rev-vdW-DF2 predicts that LiCuGa<sub>2</sub>S<sub>4</sub> in I-4, tetragonal has a highest zone-centre vibration of the computed cell of 414.3 cm⁻¹. PET-OMat-S (machine-learned potential) predicts that BaSr<sub>2</sub>S<sub>3</sub> in Immm, orthorhombic (remark: without LO-TO splitting) has a highest zone-center phonon of 215 cm-1. EAM (force field) gives TaAg2Cu3 in P4mm (at 4 GPa) (remark: doubtful: it relaxed to a cell whose proportions differ from the given one's by over 8%) a lowest optical phonon at the zone centre (negative if imaginary) of 62.87 cm⁻¹. PET-OMat-S (machine-learned potential) predicts that ScTi<sub>3</sub> in Cmcm, orthorhombic (remark: without LO-TO splitting) has a highest zone-center phonon of 257 cm-1.